Calculated properties

DFT-LDA gives the PtSrAs(11-20) surface [P63/mmc, no. 194] (8.4-Å-thick slab) a D(E) averaged from about 0.4 eV below to about 0.4 eV above E_F of 0.684 states/eV per atom. DFT (PBEsol) predicts that an Al-on-Ga substitution (Al_Ga) in A15 GaNb3 (1 out of 8) has a D(E) averaged from about 0.4 eV below to about 0.4 eV above E_F of 1.254 states/eV per atom. DFT (r2SCAN) gives B substituting for C in TiTaCN [R3m] (1 in 7) a D(E) averaged from about 0.4 eV below to about 0.4 eV above E_F of 0.313 states/eV per atom. vdW-DF-cx gives Zr2Hf2N3 [R3m, no. 160] (remark: doubtful: the average over energy may be far from the value at the Fermi level itself, and can even change the other way) a D(E) averaged from about 0.4 eV below to about 0.4 eV above E_F of 0.431 states/eV per atom. DFT (r2SCAN) predicts that a Bi-on-Si substitution (Bi_Si) (site 5 of 5) in Si5C3Ge2 [Cm, no. 8] (1 out of 15) has a D(E) averaged from about 0.4 eV below to about 0.4 eV above E_F of 0.129 states/eV per atom. DFT (r2SCAN) gives In4NP2Sb [P-4m2, no. 115] (remark: doubtful) a D(E) averaged from about 0.4 eV below to about 0.4 eV above E_F of 0.091 states/eV per atom. DFT (r2SCAN) gives a Fe-on-Mo substitution (Fe_Mo) (site 2 of 3) in Mo3TiC2Si2 [P3m1, no. 156] (with 16.7% iron) a D(E) averaged from about 0.4 eV below to about 0.4 eV above E_F of 0.476 states/eV per atom. DFT (PBEsol) predicts that a neutral Nb-on-Mo antisite in NbMoSe4 [P-6m2] (24-atom cell) (remark: doubtful) has a D(E) averaged from about 0.4 eV below to about 0.4 eV above E_F of 0.522 states/eV per atom. DFT (r2SCAN) predicts that Zr6CN5 [C2/m, no. 12] has a D(E) averaged from about 0.4 eV below to about 0.4 eV above E_F of 0.287 states/eV per atom. DFT (PBEsol) predicts that Ag substituting for Fe in bcc Fe [Im-3m] (1 in 32) has a D(E) averaged from about 0.4 eV below to about 0.4 eV above E_F of 0.988 states/eV per atom, a degree of spin polarisation around E_F of 23.42 % and a highest spin moment of any atom of 2.168 Bohr magnetons. PBE+D3(BJ) predicts that a Sb-on-Bi substitution (Sb_Bi) (site 1 of 2) in Bi3Se4 [R-3m, no. 166] (1 out of 12) (remark: doubtful) has a D(E) averaged from about 0.4 eV below to about 0.4 eV above E_F of 0.338 states/eV per atom. DFT-LDA predicts that β-tin Si [I41/amd] (remark: doubtful: the k-mesh, or the interpolation on it, may be too coarse) has a D(E) averaged from about 0.4 eV below to about 0.4 eV above E_F of 0.392 states/eV per atom.